Computed values

a-InGaZnO (In:Ga:Zn = 5:1:3), O atom (neighbours Zn at 2.08 Å (which has 4 O), In at 2.14 Å (5 O), In at 2.15 Å (5 O), In at 2.28 Å (6 O); 2.69 Å from the defect) at an O vacancy (charge 0; the missing O was bonded to 2 In and 2 Zn; nearest metals In at 1.4 Å, Zn at 1.8 Å, Zn at 2.6 Å, In at 2.6 Å and Zn at 3.1 Å), 1 eV broadening applied, energy calibrant: measured ZnO peak
functional: r2SCAN with a full core hole
remark: such values missed their lab check; a learned potential made the glass
onset of the O K-edge absorption (where the cross-section reaches 0.25 Mb): 531.52 eV
centroid of the O K-edge absorption (over 528 to 548 eV): 538.08 eV
peak energy of the O K-edge absorption (1st of 3 peaks): 533.2 eV
peak energy of the O K-edge absorption (2nd of 3 peaks): 535.8 eV
peak energy of the O K-edge absorption (3rd of 3 peaks): 539.6 eV

a-InGaZnO (In:Ga:Zn = 5:1:6), O atom (neighbours Zn at 2.06 Å (which has 4 O), In at 2.09 Å (4 O), In at 2.12 Å (5 O); 2.04 Å from the defect) at an O vacancy (charge +2; the missing O was bonded to 4 In; nearest metals In at 1.8 Å, In at 2.2 Å, In at 2.2 Å, In at 2.8 Å and In at 3.6 Å), 1 eV broadening applied, energy calibrant: measured ZnO peak
functional: LAK with a full core hole on r2SCAN geometries
remark: such values missed their lab check; a learned potential made the glass; includes a lasting rearrangement of the glass
onset of the O K-edge absorption (where the cross-section reaches 0.25 Mb): 530.32 eV
centroid of the O K-edge absorption (over 528 to 548 eV): 538.09 eV
peak energy of the O K-edge absorption (1st of 3 peaks): 532.5 eV
peak energy of the O K-edge absorption (2nd of 3 peaks): 538.1 eV
peak energy of the O K-edge absorption (3rd of 3 peaks): 542.7 eV

a-InGaZnO (In:Ga:Zn = 1:2:1), O atom (neighbours Ga at 1.80 Å (which has 4 O), Ga at 1.87 Å (4 O), Ga at 1.91 Å (5 O)), defect-free, melt-quenched sample 1, broadened by 1 eV, energy scale aligned to the experimental peak of ZnO
functional: LAK with a full core hole on r2SCAN geometries
remark: such values missed their lab check; a learned potential made the glass
onset of the O K-edge absorption (where the cross-section reaches 0.25 Mb): 533.10 eV
centroid of the O K-edge absorption (over 528 to 548 eV): 539.01 eV
peak energy of the O K-edge absorption (1st of 2 peaks): 535.4 eV
peak energy of the O K-edge absorption (2nd of 2 peaks): 539.6 eV

low-density amorphous InGaZnO<sub>4</sub> (5.53 g/cm³), O atom (neighbours Ga at 1.89 Å (which has 4 O), In at 2.10 Å (5 O), In at 2.11 Å (6 O)), defect-free, melt-quenched sample 2, broadened by 1 eV, energy scale aligned to the experimental peak of ZnO
functional: r2SCAN with half a core hole
remark: such values missed their lab check; a learned potential made the glass
onset of the O K-edge absorption (where the cross-section reaches 0.25 Mb): 531.76 eV
centroid of the O K-edge absorption (over 528 to 548 eV): 538.58 eV
peak energy of the O K-edge absorption (1st of 4 peaks): 533.5 eV
peak energy of the O K-edge absorption (2nd of 4 peaks): 536.7 eV
peak energy of the O K-edge absorption (3rd of 4 peaks): 538.9 eV
peak energy of the O K-edge absorption (4th of 4 peaks): 546.9 eV

a-InGaZnO (In:Ga:Zn = 2:2:1), mean spectrum of 8 random O atoms, defect-free, melt-quenched sample 1, broadened by 1 eV, energy scale aligned to the experimental peak of ZnO
functional: r2SCAN with half a core hole
remark: such values missed their lab check; a learned potential made the glass
onset of the O K-edge absorption (where the cross-section reaches 0.25 Mb): 531.91 eV
centroid of the O K-edge absorption (over 528 to 548 eV): 538.63 eV
peak energy of the O K-edge absorption (1st of 2 peaks): 534.1 eV
peak energy of the O K-edge absorption (2nd of 2 peaks): 537.5 eV

a-InGaZnO (In:Ga:Zn = 4:1:1), O atom (of a hydroxyl; neighbours In at 2.12 Å (which has 6 O), In at 2.20 Å (6 O), In at 2.38 Å (6 O); H at 0.984 Å; 0.98 Å from the defect) at interstitial H (charge +1; as a hydroxyl; nearest metals In at 2.7 Å, In at 2.7 Å, In at 2.8 Å, In at 3.0 Å and In at 3.1 Å), 1 eV broadening applied, energy calibrant: measured ZnO peak
functional: r2SCAN with a full core hole
remark: such values missed their lab check; a learned potential made the glass; the structure isn't a minimum in HSE06; includes a lasting rearrangement of the glass
onset of the O K-edge absorption (where the cross-section reaches 0.25 Mb): 533.25 eV
centroid of the O K-edge absorption (over 528 to 548 eV): 539.53 eV
peak energy of the O K-edge absorption (1st of 2 peaks): 537.3 eV
peak energy of the O K-edge absorption (2nd of 2 peaks): 545.1 eV

indium zinc oxide (amorphous, 1 In per 1 Zn), O atom (neighbours Zn at 1.95 Å (which has 4 O), Zn at 1.97 Å (5 O), Zn at 2.16 Å (5 O), In at 2.17 Å (6 O)), defect-free, melt-quenched sample 3, broadened by 1 eV, energy scale aligned to the experimental peak of ZnO
functional: r2SCAN with half a core hole
remark: such values missed their lab check; a learned potential made the glass
onset of the O K-edge absorption (where the cross-section reaches 0.25 Mb): 531.16 eV
centroid of the O K-edge absorption (over 528 to 548 eV): 538.71 eV
peak energy of the O K-edge absorption (1st of 3 peaks): 534.5 eV
peak energy of the O K-edge absorption (2nd of 3 peaks): 537.9 eV
peak energy of the O K-edge absorption (3rd of 3 peaks): 541.1 eV

amorphous In-Ga-Zn oxide (In:Ga:Zn = 1:3:2), O atom (neighbours Ga at 1.85 Å (which has 4 O), Ga at 1.88 Å (4 O), In at 2.12 Å (5 O); 2.57 Å from the defect) at an O vacancy (charge 0; the missing O was bonded to 1 In, 1 Ga and 1 Zn; nearest metals Zn at 1.5 Å, Ga at 1.6 Å, In at 2.5 Å, Ga at 3.1 Å and Ga at 3.1 Å), 1 eV broadening, energy scale calibrated to ZnO's measured peak
functional: r2SCAN with a full core hole
remark: such values missed their lab check; a learned potential made the glass
onset of the O K-edge absorption (where the cross-section reaches 0.25 Mb): 531.99 eV
centroid of the O K-edge absorption (over 528 to 548 eV): 538.68 eV
peak energy of the O K-edge absorption (1st of 5 peaks): 533.6 eV
peak energy of the O K-edge absorption (2nd of 5 peaks): 535.1 eV
peak energy of the O K-edge absorption (3rd of 5 peaks): 537.6 eV
peak energy of the O K-edge absorption (4th of 5 peaks): 542.2 eV

amorphous In-Ga-Zn oxide (In:Ga:Zn = 1:1:4), O atom (neighbours Zn at 1.95 Å (which has 4 O), Zn at 1.97 Å (3 O), Zn at 2.00 Å (4 O), In at 2.30 Å (5 O); 1.88 Å from the defect) at an O vacancy (charge +2; the missing O was bonded to 1 In and 3 Zn; nearest metals In at 2.0 Å, Zn at 2.4 Å, Zn at 2.4 Å, Zn at 2.5 Å and Zn at 3.1 Å), 1 eV broadening, energy scale calibrated to ZnO's measured peak
functional: r2SCAN with half a core hole
remark: such values missed their lab check; a learned potential made the glass
onset of the O K-edge absorption (where the cross-section reaches 0.25 Mb): 531.69 eV
centroid of the O K-edge absorption (over 528 to 548 eV): 538.55 eV
peak energy of the O K-edge absorption (1st of 3 peaks): 533.5 eV
peak energy of the O K-edge absorption (2nd of 3 peaks): 536.2 eV
peak energy of the O K-edge absorption (3rd of 3 peaks): 541.4 eV

indium gallium oxide (amorphous, 1 In per 1 Ga), O atom (neighbours Ga at 1.86 Å (which has 5 O), In at 2.10 Å (5 O), In at 2.17 Å (6 O), Ga at 2.31 Å (5 O)), defect-free, melt-quenched sample 2, broadened by 1 eV, energy scale aligned to the experimental peak of ZnO
functional: r2SCAN with half a core hole
remark: such values missed their lab check; a learned potential made the glass
onset of the O K-edge absorption (where the cross-section reaches 0.25 Mb): 531.74 eV
centroid of the O K-edge absorption (over 528 to 548 eV): 538.83 eV
peak energy of the O K-edge absorption (1st of 3 peaks): 533.5 eV
peak energy of the O K-edge absorption (2nd of 3 peaks): 535.3 eV
peak energy of the O K-edge absorption (3rd of 3 peaks): 539.0 eV

a-InGaZnO (In:Ga:Zn = 10:1:1), mean spectrum of 8 random O atoms, defect-free, melt-quenched sample 3, broadened by 1 eV, energy scale aligned to the experimental peak of ZnO
functional: LAK with a full core hole on r2SCAN geometries
remark: such values missed their lab check; a learned potential made the glass
onset of the O K-edge absorption (where the cross-section reaches 0.25 Mb): 531.47 eV
centroid of the O K-edge absorption (over 528 to 548 eV): 538.38 eV
peak energy of the O K-edge absorption (1st of 3 peaks): 533.3 eV
peak energy of the O K-edge absorption (2nd of 3 peaks): 535.7 eV
peak energy of the O K-edge absorption (3rd of 3 peaks): 538.8 eV

a-InGaZnO (In:Ga:Zn = 1:1:2), mean spectrum of 8 random O atoms, defect-free, melt-quenched sample 2, broadened by 1 eV, energy scale aligned to the experimental peak of ZnO
functional: r2SCAN with a full core hole
remark: such values missed their lab check; a learned potential made the glass
onset of the O K-edge absorption (where the cross-section reaches 0.25 Mb): 531.91 eV
centroid of the O K-edge absorption (over 528 to 548 eV): 538.48 eV
peak energy of the O K-edge absorption (the only peak): 534.4 eV

indium gallium oxide (amorphous, 3 In per 1 Ga), O atom (neighbours Ga at 1.89 Å (which has 5 O), In at 2.11 Å (6 O), In at 2.15 Å (6 O)), defect-free, melt-quenched sample 1, broadened by 1 eV, energy scale aligned to the experimental peak of ZnO
functional: LAK with a full core hole on r2SCAN geometries
remark: such values missed their lab check; a learned potential made the glass
onset of the O K-edge absorption (where the cross-section reaches 0.25 Mb): 531.61 eV
centroid of the O K-edge absorption (over 528 to 548 eV): 538.41 eV
peak energy of the O K-edge absorption (1st of 2 peaks): 534.1 eV
peak energy of the O K-edge absorption (2nd of 2 peaks): 537.7 eV

a-InGaZnO (In:Ga:Zn = 2:1:1), O atom (of a hydroxyl; neighbours Zn at 1.97 Å (which has 4 O), Zn at 2.02 Å (4 O), In at 2.24 Å (6 O); H at 1.006 Å; 1.01 Å from the defect) at interstitial H (charge +1; as a hydroxyl; nearest metals Zn at 2.2 Å, Ga at 2.4 Å, Zn at 2.4 Å, In at 2.6 Å and In at 2.8 Å), 1 eV broadening applied, energy calibrant: measured ZnO peak
functional: r2SCAN with a full core hole
remark: such values missed their lab check; a learned potential made the glass
onset of the O K-edge absorption (where the cross-section reaches 0.25 Mb): 533.98 eV
centroid of the O K-edge absorption (over 528 to 548 eV): 539.40 eV
peak energy of the O K-edge absorption (the only peak): 539.3 eV

amorphous In2O3, O atom (neighbours In at 2.04 Å (which has 4 O), In at 2.09 Å (5 O), In at 2.14 Å (4 O)), defect-free, quenched sample 3, 1 eV broadening, energy scale calibrated to ZnO's measured peak
functional: LAK with a full core hole on r2SCAN geometries
remark: such values missed their lab check; a learned potential made the glass
onset of the O K-edge absorption (where the cross-section reaches 0.25 Mb): 531.06 eV
centroid of the O K-edge absorption (over 528 to 548 eV): 537.89 eV
peak energy of the O K-edge absorption (1st of 3 peaks): 532.5 eV
peak energy of the O K-edge absorption (2nd of 3 peaks): 536.3 eV
peak energy of the O K-edge absorption (3rd of 3 peaks): 544.8 eV

amorphous In-Zn oxide (In:Zn = 1:3), O atom (neighbours Zn at 1.93 Å (which has 4 O), Zn at 1.98 Å (4 O), Zn at 2.00 Å (5 O), Zn at 2.18 Å (5 O)), defect-free, quenched sample 2, 1 eV broadening, energy scale calibrated to ZnO's measured peak
functional: r2SCAN with half a core hole
remark: such values missed their lab check; a learned potential made the glass
onset of the O K-edge absorption (where the cross-section reaches 0.25 Mb): 531.65 eV
centroid of the O K-edge absorption (over 528 to 548 eV): 538.60 eV
peak energy of the O K-edge absorption (1st of 2 peaks): 534.8 eV
peak energy of the O K-edge absorption (2nd of 2 peaks): 537.2 eV

amorphous In-Ga-Zn oxide (In:Ga:Zn = 3:1:2), O atom (neighbours Zn at 2.01 Å (which has 4 O), In at 2.14 Å (5 O), In at 2.21 Å (6 O), In at 2.23 Å (5 O)), defect-free, quenched sample 4, 1 eV broadening, energy scale calibrated to ZnO's measured peak
functional: r2SCAN with half a core hole
remark: such values missed their lab check; a learned potential made the glass
onset of the O K-edge absorption (where the cross-section reaches 0.25 Mb): 531.24 eV
centroid of the O K-edge absorption (over 528 to 548 eV): 538.26 eV
peak energy of the O K-edge absorption (1st of 3 peaks): 532.9 eV
peak energy of the O K-edge absorption (2nd of 3 peaks): 537.1 eV
peak energy of the O K-edge absorption (3rd of 3 peaks): 539.8 eV

a-InGaZnO (In:Ga:Zn = 2:1:2), O atom (neighbours Zn at 1.91 Å (which has 4 O), Zn at 2.08 Å (4 O), In at 2.09 Å (5 O), In at 2.22 Å (5 O)), defect-free, melt-quenched sample 3, broadened by 1 eV, energy scale aligned to the experimental peak of ZnO
functional: r2SCAN with half a core hole
remark: such values missed their lab check; a learned potential made the glass
onset of the O K-edge absorption (where the cross-section reaches 0.25 Mb): 531.70 eV
centroid of the O K-edge absorption (over 528 to 548 eV): 538.94 eV
peak energy of the O K-edge absorption (1st of 3 peaks): 534.3 eV
peak energy of the O K-edge absorption (2nd of 3 peaks): 537.4 eV
peak energy of the O K-edge absorption (3rd of 3 peaks): 542.2 eV

a-InGaZnO (In:Ga:Zn = 1:3:6), O atom (neighbours Zn at 1.97 Å (which has 4 O), Zn at 2.08 Å (4 O), In at 2.11 Å (5 O)), defect-free, melt-quenched sample 3, broadened by 1 eV, energy scale aligned to the experimental peak of ZnO
functional: LAK with a full core hole on r2SCAN geometries
remark: such values missed their lab check; a learned potential made the glass
onset of the O K-edge absorption (where the cross-section reaches 0.25 Mb): 531.05 eV
centroid of the O K-edge absorption (over 528 to 548 eV): 538.11 eV
peak energy of the O K-edge absorption (1st of 4 peaks): 532.9 eV
peak energy of the O K-edge absorption (2nd of 4 peaks): 536.5 eV
peak energy of the O K-edge absorption (3rd of 4 peaks): 539.7 eV
peak energy of the O K-edge absorption (4th of 4 peaks): 542.4 eV

amorphous Ga2O3, O atom (neighbours Ga at 1.80 Å (which has 4 O), Ga at 1.82 Å (4 O), Ga at 2.34 Å (4 O); 3.01 Å from the defect) at an O vacancy (charge 0; the missing O was bonded to 3 Ga; nearest metals Ga at 1.1 Å, Ga at 1.7 Å, Ga at 2.6 Å, Ga at 3.1 Å and Ga at 3.5 Å), 1 eV broadening, energy scale calibrated to ZnO's measured peak
functional: r2SCAN with half a core hole
remark: such values missed their lab check; a learned potential made the glass
onset of the O K-edge absorption (where the cross-section reaches 0.25 Mb): 532.01 eV
centroid of the O K-edge absorption (over 528 to 548 eV): 538.92 eV
peak energy of the O K-edge absorption (1st of 3 peaks): 535.6 eV
peak energy of the O K-edge absorption (2nd of 3 peaks): 539.2 eV
peak energy of the O K-edge absorption (3rd of 3 peaks): 544.9 eV

amorphous In-Ga-Zn oxide (In:Ga:Zn = 3:1:1), O atom (neighbours Zn at 2.00 Å (which has 4 O), In at 2.10 Å (5 O), In at 2.16 Å (6 O), In at 2.53 Å (6 O)), defect-free, quenched sample 4, 1 eV broadening, energy scale calibrated to ZnO's measured peak
functional: r2SCAN with a full core hole
remark: such values missed their lab check; a learned potential made the glass
onset of the O K-edge absorption (where the cross-section reaches 0.25 Mb): 531.49 eV
centroid of the O K-edge absorption (over 528 to 548 eV): 538.16 eV
peak energy of the O K-edge absorption (1st of 3 peaks): 533.7 eV
peak energy of the O K-edge absorption (2nd of 3 peaks): 536.4 eV
peak energy of the O K-edge absorption (3rd of 3 peaks): 541.2 eV